## Pd$_{2}$Ni$_{7}$Fe$_{3}$ (C2/m)
r²SCAN results
Fe 3d electron count per atom (filled states): 6.6
occupied Fe 3d band center relative to the Fermi level: -3.33 eV
Ni 3d electron count per atom (filled states): 8.8
occupied Ni 3d band center relative to the Fermi level: -2.12 eV
Pd 4d electron count per atom (filled states): 9.3
occupied Pd 4d band center relative to the Fermi level: -3.81 eV

## Sn$_{4}$Ir$_{3}$NiCa$_{2}$ (P$\bar{4}$m2)
r²SCAN results
Ni 3d electron count per atom (filled states): 8.9
occupied Ni 3d band center relative to the Fermi level: -1.85 eV
Ir 5d electron count per atom (filled states): 8.3
occupied Ir 5d band center relative to the Fermi level: -2.63 eV
Sn 5s electron count per atom (filled states): 1.4
occupied Sn 5s band center relative to the Fermi level: -8.08 eV

## Ag$_{2}$Sr$_{4}$N (I4/mmm)
r²SCAN results
Ag 4d electron count per atom (filled states): 9.9
occupied Ag 4d band center relative to the Fermi level: -4.81 eV
N 2p electron count per atom (filled states): 4.9
occupied N 2p band center relative to the Fermi level: -1.69 eV

## Zn$_{3}$Cu$_{3}$Rh$_{2}$ (Pmmm)
r²SCAN results
Rh 4d electron count per atom (filled states): 8.8
occupied Rh 4d band center relative to the Fermi level: -2.25 eV
Cu 3d electron count per atom (filled states): 9.8
occupied Cu 3d band center relative to the Fermi level: -2.78 eV
Zn 3d electron count per atom (filled states): 10
occupied Zn 3d band center relative to the Fermi level: -7.29 eV

## La5AlTe4 (I4/m)
r²SCAN+rVV10 results
La 5d electron count per atom (filled states): 2.1
occupied La 5d band center relative to the Fermi level: -2.59 eV
La 4f electron count per atom (filled states): 0.2
occupied La 4f band center relative to the Fermi level: -2.03 eV
Al 3p electron count per atom (filled states): 2.3
occupied Al 3p band center relative to the Fermi level: -0.84 eV

## Hf2Mn3Si (C2/m)
r²SCAN results
Hf 5d electron count per atom (filled states): 3.2
occupied Hf 5d band center relative to the Fermi level: -2.04 eV
Mn 3d electron count per atom (filled states): 5.7
occupied Mn 3d band center relative to the Fermi level: -2.43 eV
Si 3p electron count per atom (filled states): 3.1
occupied Si 3p band center relative to the Fermi level: -3.83 eV

## Rb3Cm(PO4)2 (P-3m1)
r²SCAN results
P 3p electron count per atom (filled states): 1.1
VBM-referenced center of mass of the occupied P 3p partial DOS: -5.12 eV
O 2p electron count per atom (filled states): 5.0
VBM-referenced center of mass of the occupied O 2p partial DOS: -2.86 eV

## LiNaF$_{2}$ (R$\bar{3}$m)
r²SCAN results
F 2p electron count per atom (filled states): 5.8
VBM-referenced center of mass of the occupied F 2p partial DOS: -0.84 eV

## Cs3Pb2CeSe6 (C2/m)
r²SCAN+rVV10 results
Cs 5p electron count per atom (filled states): 6.0
occupied Cs 5p band center relative to the Fermi level: -8.39 eV
Pb 6s electron count per atom (filled states): 1.9
occupied Pb 6s band center relative to the Fermi level: -6.85 eV
Pb 6p electron count per atom (filled states): 1.6
Ce 5d electron count per atom (filled states): 2.1

## TiTlLiTe$_{3}$ (P2$_{1}$/m)
r²SCAN+rVV10 results
Tl 6s electron count per atom (filled states): 1.9
VBM-referenced center of mass of the occupied Tl 6s partial DOS: -5.28 eV
Tl 6p electron count per atom (filled states): 1.1
Ti 3d electron count per atom (filled states): 2.7
VBM-referenced center of mass of the occupied Ti 3d partial DOS: -2.36 eV
Te 5s electron count per atom (filled states): 1.8

## C$_{10}$H$_{20}$N$_{6}$NiO$_{8}$S$_{2}$ (P$\bar{1}$)
r²SCAN+rVV10 results
Ni 3d electron count per atom (filled states): 8.7
VBM-referenced center of mass of the occupied Ni 3d partial DOS: -1.22 eV
C 2p electron count per atom (filled states): 2.2
VBM-referenced center of mass of the occupied C 2p partial DOS: -6.10 eV
O 2p electron count per atom (filled states): 4.7
VBM-referenced center of mass of the occupied O 2p partial DOS: -4.47 eV

## MgTlSbTe$_{3}$ (P2$_{1}$/m)
r²SCAN+rVV10 results
Tl 6s electron count per atom (filled states): 1.9
VBM-referenced center of mass of the occupied Tl 6s partial DOS: -4.89 eV
Tl 6p electron count per atom (filled states): 1.1
Sb 5s electron count per atom (filled states): 1.9
VBM-referenced center of mass of the occupied Sb 5s partial DOS: -8.51 eV
Sb 5p electron count per atom (filled states): 2.7

## Cu$_{2}$Pd$_{5}$MnCa$_{2}$ (P4/mbm)
r²SCAN results
Mn 3d electron count per atom (filled states): 5.3
occupied Mn 3d band center relative to the Fermi level: -3.53 eV
Pd 4d electron count per atom (filled states): 9.5
occupied Pd 4d band center relative to the Fermi level: -2.80 eV
Cu 3d electron count per atom (filled states): 9.8
occupied Cu 3d band center relative to the Fermi level: -2.70 eV

## Sc$_{10}$Sb$_{3}$Te$_{3}$ (P$\bar{6}$2m)
r²SCAN results
Sc 3d electron count per atom (filled states): 2.1
occupied Sc 3d band center relative to the Fermi level: -1.73 eV
Sb 5s electron count per atom (filled states): 1.5
occupied Sb 5s band center relative to the Fermi level: -10.34 eV
Sb 5p electron count per atom (filled states): 4.0
occupied Sb 5p band center relative to the Fermi level: -3.51 eV

## SnGaSbO$_{6}$ (P$\bar{3}$1c)
r²SCAN results
O 2p electron count per atom (filled states): 5.0
VBM-referenced center of mass of the occupied O 2p partial DOS: -2.38 eV

## CrGaCl$_{2}$F (P4/mmm)
r²SCAN+U results
Ga 4s electron count per atom (filled states): 1.9
VBM-referenced center of mass of the occupied Ga 4s partial DOS: -4.62 eV
Ga 4p electron count per atom (filled states): 0.6
VBM-referenced center of mass of the occupied Ga 4p partial DOS: -4.59 eV
Cr 3d electron count per atom (filled states): 4.4
VBM-referenced center of mass of the occupied Cr 3d partial DOS: -2.20 eV